Formula  Space group  System  Method  Remark  Result
intermetallic CoPt2Pd2  I4mm, no. 107  on the lattice of CoPt2Ni2  rev-vdW-DF2  -  magnetization M 0.46 μB per atom
PbMgSi2Sb4  I-4, no. 82  -  DFT-LDA  doubtful: it relaxed to a cell whose proportions differ from the given one's by over 8%  DOS near EF (about ±0.2 eV) 0.203 states/eV per atom
BaPdP (barium palladium phosphide)  P-6m2, no. 187  -  PET-OMat-S (machine-learned potential)  -  elastic stiffness c44 22.67 GPa; Poisson's ratio (Hill) 0.337; polycrystalline longitudinal sound velocity 3.921 km/s; transverse wave speed cT in a polycrystalline solid 1.946 km/s; elastic-constant Debye temperature TD 222.7 K
Hg2Zn3CdS5Se  Cm, no. 8  -  DFT-LDA  -  calculated electronic band gap 0.25 eV
wolframite-type MoMgO4  -  -  DFT (PBEsol)  -  isotropic shear modulus μ (Hill approximation) 38.41 GPa; Young's modulus E in the Hill approximation 105.4 GPa; Poisson's ratio (Hill) 0.372; polycrystalline longitudinal sound velocity 6.336 km/s; transverse wave speed cT in a polycrystalline solid 2.861 km/s
Ti3Mg2  R-3m  -  DFT (PBEsol)  -  enthalpy of formation 0.26 eV per atom
intermetallic ZrPtPd2  P4/mmm, no. 123  -  HSE06 hybrid DFT  -  DOS near EF (about ±0.2 eV) 0.192 states/eV per atom; Fermi velocity averaged over the Fermi surface 3.869 10⁵ m/s; isotropic shear modulus μ (Hill approximation) 96.07 GPa; Young's modulus E in the Hill approximation 249.2 GPa; elastic stiffness c11 309.7 GPa; elastic stiffness c12 167.9 GPa
intermetallic TiIr7  Fm-3m, no. 225  +1% biaxial strain in the (001) plane  r2SCAN meta-GGA  -  V/N 14.4 A^3/atom
LuNi2Si2 (lutetium nickel silicide)  I4/mmm, no. 139  +1% uniaxial strain along [100]  HSE06 hybrid DFT  -  DOS near EF (about ±0.2 eV) 0.394 states/eV per atom; energy difference ΔE with respect to the unstrained lattice 0.806 meV atom⁻¹; uniaxial tensile stress (negative in compression) 1.913 GPa
SrCO3  Imm2, no. 44  -  vdW-DF-C09  -  lowest optical phonon frequency at Γ (imaginary shown as negative) 76.21 1/cm
B5N4Sb  I-4, no. 82  -  AM05  -  calculated electronic band gap 2.42 eV
Heusler-type Mn3Si  -  -3.6% uniaxial strain along [001]  AM05+SOC  -  magnetization M 0.30 μB per atom
CsFeF6 (cesium iron fluoride)  R-3m, no. 166  -  B3LYP  without LO-TO splitting  highest phonon wavenumber at q = 0 (without LO–TO splitting) 667 1/cm
BaAgZn2  R-3m  -  r2SCAN meta-GGA  -  ρ(300 K) 42.1 micro-ohm cm
ZnMgCd4Se5Te  Cm, no. 8  -1% biaxial strain in the (001) plane  DFT (PBEsol)  -  V/N 27.6 A^3/atom
Zn2CdSe3 (zinc cadmium selenide)  I212121, no. 24  -  PET-OMat-S (machine-learned potential)  -  enthalpy of formation -0.53 eV per atom
ScGa4AlSb6 (scandium gallium aluminum antimonide)  P3m1, no. 156  -  PET-OMAD-S (machine-learned potential)  -  enthalpy of formation -0.15 eV per atom
Sr2CN2I2  C2/m, no. 12  -  PBE0  -  calculated lowest direct band-gap energy E_dir 5.906 eV
Al2SrBa2AsP3  Cm, no. 8  -  HSE06 hybrid DFT  -  calculated lowest direct band-gap energy E_dir 0.960 eV
intermetallic Fe2Ni2Al  R-3m, no. 166  -  r2SCAN+rVV10  -  enthalpy of formation -0.24 eV per atom
ZnHfPtPd  F-43m  -  r2SCAN meta-GGA  -  V/N 16.1 A^3/atom
Ag2InAlSe4  I-4  -  PET-MAD-S 1.6 (machine-learned potential)  -  V/N 26.3 A^3/atom
WNbMo4  P-3m1  -  DFT-LDA  -  V/N 15.5 A^3/atom
post-perovskite MgGeO3  Cmcm  +1% biaxial strain in the (100) plane  rigid-ion Morse (force field)  -  energy difference ΔE with respect to the unstrained lattice 2.333 meV atom⁻¹; mean biaxial stress (tension positive) 3.906 GPa
ordered PbSe0.75S0.25  Cm, no. 8  -  r2SCAN meta-GGA  -  isotropic shear modulus μ (Hill approximation) 3.97 GPa; Young's modulus E in the Hill approximation 10.46 GPa; Poisson's ratio (Hill) 0.316; polycrystalline longitudinal sound velocity 1.554 km/s; transverse wave speed cT in a polycrystalline solid 0.806 km/s
intermetallic TiMo2Pt  Ama2, no. 40  -  DFT (PBEsol)  -  elastic-constant Debye temperature TD 396.1 K
HfNiSi  P4/nmm  -  PET-OMat-S (machine-learned potential)  -  bulk modulus 164 GPa
Nb2MoO8 (niobium molybdenum oxide)  P1, no. 1  -  r2SCAN meta-GGA  -  average electron effective mass 1.12 m0
Mg2Zn3Se3S2  Cm  -  r2SCAN meta-GGA  -  reciprocal of the direction-averaged inverse hole effective mass 0.465 m0; maximum phonon frequency at Γ (simulation cell) 352.7 1/cm
MgLa2ZrO6 (magnesium lanthanum zirconium oxide)  R-3, no. 148  -  MACE-MPA-0 (machine-learned potential)  -  enthalpy of formation -3.42 eV per atom
intermetallic Ta6NiPt3  Amm2, no. 38  +1.5% biaxial strain in the (100) plane  mBEEF  -  V/N 16.2 A^3/atom
beta-cristobalite AlPO4  F-43m  -  B3PW91  -  calculated lowest direct band-gap energy E_dir 7.750 eV